{"formula": "PbSi4C3Ge2", "sg": "R3m", "xc": "r²SCAN+rVV10", "remark": "doubtful: it includes the strain energy of another functional's geometry", "formation energy [eV atom⁻¹]": 0.1}
{"formula": "CuMnP", "sg": "P-62m", "xc": "WC", "remark": "doubtful: it includes the strain energy of another functional's geometry", "formation energy [eV atom⁻¹]": -0.2}